First-principles data

Within r²SCAN on HSE06 geometries, Ga replacing In neighboring N replacing O in cubic indium oxide (charge +2, spin 1/2, on the In site with 6 O at a mean 2.19 Å, about C1 symmetry, nucleus: In with 6 O at 2.13 to 2.34 Å, 3.32 Å from the atom with the most spin) is found to have a quadrupolar coupling constant CQ of ¹¹⁵In of 182 MHz and a spin density integrated over the atom's Voronoi cell of 0.011 electrons.